Computed values

Crystal, Space group, Theory, Mean atomic volume [Å^3/atom]
MgSrNF, R3m, DFT (PBEsol), 17.6